DFT results

monoclinic hafnium(IV) oxide, indium–nitrogen complex (InHf–NO), charge -1, spin 1/2, on the O site with 3 Hf at a mean 2.08 Å, about C1 symmetry, nucleus: O with 4 Hf at 2.14 to 2.26 Å, 2.99 Å from the atom with the most spin; r2SCAN on HSE06 geometries (remark: this charge is never the stable one; the sign means little, as η is near 1); electric quadrupole interaction constant eQV_zz/h of O-17 -0.73 MHz
monoclinic zirconium(IV) oxide, chlorine–strontium complex (ClO–SrZr), charge -2, spin 1/2, on the O site with 3 Zr at a mean 2.09 Å, about C1 symmetry, nucleus: O with 4 Zr at 2.13 to 2.23 Å, 2.15 Å from the atom with the most spin; r2SCAN on HSE06 geometries; electric quadrupole interaction constant eQV_zz/h of O-17 -1.05 MHz; atomic spin population (Voronoi partitioning) 0.038 electrons